MoTe2, sheet by DFT (PBEsol) -> VBM depth below vacuum 4.94 eV
(100) ordered Ga0.5Al0.5N surface [Pmn2_1], 9.5 Å film by PBEsol+D3 -> VBM depth below vacuum 5.93 eV